{"formula": "Ba2Sr3SnS6", "sg": "C2", "xc": "DFT (PBEsol)", "energy of mixing from Ba5SnS6 and Sr5SnS6 in the C2/m structure [meV/atom]": 9.231}